Simulation summary

formula & case & method & result \\
\hline
polar orthorhombic (Pca21) Hf0.5Zr0.5O2 & (111) film at 0% biaxial strain, one quasi-random Hf16Zr16O64 cell & r2SCAN+rVV10 & ECN(Hf) 6.8; mean bond length at Hf sites 2.133 angstrom; ECN(Zr) 6.8; mean bond length at Zr sites 2.146 angstrom; ECN(O) 3.4; mean bond length at O sites 2.138 angstrom \\
HfO₂ (T phase, P42/nmc symmetry) & on a (111) polar-phase template at +1% epitaxial strain, each phase in its own minimum-energy orientation & r2SCAN+rVV10 & ECN(Hf) 6.5; mean bond length at Hf sites 2.137 angstrom; ECN(O) 3.2; mean bond length at O sites 2.137 angstrom \\